DFT results

PBEsol predicts that rhombohedral B4Sc3Se in #166 has an elastic shear modulus of 133 GPa and a Young's modulus of 313 GPa.
r2SCAN+U gives monoclinic O5TiW in #8 an elastic shear modulus of 55 GPa and a Young's modulus of 146 GPa.
r2SCAN predicts that orthorhombic B2TaW in #38 has an elastic shear modulus of 216 GPa and a Young's modulus of 532 GPa.
r2SCAN predicts that Re3Ru2OsB9 in P63mc has an elastic shear modulus of 241 GPa and a Young's modulus of 586 GPa.
r2SCAN predicts that tetragonal Bi2Co2ScTa in #122 has an elastic shear modulus of 71 GPa and a Young's modulus of 180 GPa.
r2SCAN gives GdMnCoCu3 in Amm2 an elastic shear modulus of 56 GPa and a Young's modulus of 142 GPa.
r2SCAN+rVV10 gives orthorhombic Ba5P4 in #64 an elastic shear modulus of 20 GPa and a Young's modulus of 51 GPa.
PBEsol gives Ta4Ru3 in R-3m an elastic shear modulus of 97 GPa and a Young's modulus of 257 GPa.